amorphous InGaZnO4 of low density (5.53 g/cm³), Zn atom (bonded to 5 O at 1.92 to 2.23 Å), defect-free, quenched sample 2 by r²SCAN with semicore states (remark: such values missed their lab check; a learned potential made the glass) → ⁶⁷Zn C_Q -28.1 MHz
H:Si0.5Ge0.5(100)-2×1 with both atoms of every dimer singly H-terminated, band of the bend of SiH bonded to two Ge and Si (2 modes per cell) at the reacting site after the step Si-H* + Hf(NMe2)4 → Si-Hf(NMe2)3* + HNMe2, 1.2 nm² per periodic cell by rev-vdW-DF2 (remark: one random arrangement of the alloy; the product may have lower forms) → intensity-weighted harmonic frequency ΣI_iω_i/ΣI_i 599 cm^-1
unimolecular gas-phase decomposition of Te(SiH3)Cl to TeCl + SiH3 by B2GP-PLYP-D3(BJ)//ωB97X-D3(BJ) (remark: not checked against measurements) → energy required to break the bond at T = 0 K 2.52 eV
Ru(dmbd)(CO) adsorbed on Al-terminated RuAl(100), dmbd: 2,3-dimethylbutadiene by rev-vdW-DF2 (remark: this method missed its lab check) → formation energy (reference phases: Ru(s), CH4(g), H2O(g), H2(g)) 4.93 eV
amorphous Y2Si2O7, reaction Y-O + HF → Y-F + H-O of one molecule with one Y-O bond, mean over 3 typical bonds by PBE0-D3(BJ) on r²SCAN+rVV10 geometries (remark: the same calculation in r2SCAN+rVV10 missed its lab check on reaction energies; a learned potential made the glass; the search is unsure in glasses with a metal; many such bonds gave no path; at some sites the attacked bond doesn't fully break) → ΔrE relative to the infinitely separated molecule and glass, negative if exoergic -0.50 eV
Ag (space group No. 225), F–vacancy complex by DFT-r2SCAN (remark: not checked against measurements; it has a very soft mode at the vacancy, so its vibrations are rough) → common logarithm of the vacancy content per matrix atom that puts half of the F in F–vacancy complexes at 100 °C -19.8, common logarithm of the vacancy content per matrix atom that puts half of the F in F–vacancy complexes at 400 °C -12.1, common logarithm of the vacancy content per matrix atom that puts half of the F in F–vacancy complexes at 800 °C -8.6
ZB InAs, H interstitial (H(i)), [defect] = 1×10²⁰ cm⁻³, q = +1, ignoring scattering from mobile carriers by HSE06 (partly with r²SCAN force constants) + T-matrix and Boltzmann transport (remark: the same calculation in r2SCAN missed its lab check on dopants that give free carriers; the defect's scattering is probably a little low; rough, as an atom is too loosely held to be harmonic) → mean defect scattering rate of 0.5 THz phonons 0.25 ns⁻¹, mean defect scattering rate of 1 THz phonons 17 ns⁻¹, mean defect scattering rate of 1.5 THz phonons 48 ns⁻¹, mean defect scattering rate of 2 THz phonons 29 ns⁻¹
Re3P4 (space group C2/m), r2SCAN structure, axes b < c < a by PBEsol + Boltzmann transport with a constant relaxation time (remark: the same calculation in r2SCAN missed its lab check on Hall coefficients for a constant mean free path; the mean Hall coefficient's sign depends on the scattering that is assumed; so anisotropic that a polycrystal's value can lie far from the mean) → ordinary Hall coefficient R0 in the weak-field limit at 295 K, averaged over directions (negative for electron-like carriers) -0.322 ×10⁻¹⁰ m³/C